r2SCAN run on Pd₂O₃ (palladium sesquioxide) [P2/m], no spin finished: ρ_calc = 7.68 g/cm3, cohesive energy = 3.85 eV atom⁻¹, density of states at the Fermi level = 0.207 per eV per atom
r2SCAN run on MgTa [Cmme] finished: ρ_calc = 8.67 g/cm3, energy above the lowest-energy combination of other phases = 56 meV/atom, cohesive energy = 4.78 eV atom⁻¹, density of states at the Fermi level = 0.81 per eV per atom
r2SCAN run on LaAuRuO₄ [Pmc2₁] finished: ρ_calc = 8.15 g/cm3, energy above the lowest-energy combination of other phases = 103 meV/atom, cohesive energy = 5.42 eV atom⁻¹
r²SCAN+U run on BaFe2TiO6 [Cm] finished: ρ_calc = 5.43 g/cm3, energy above the lowest-energy combination of other phases = 30 meV/atom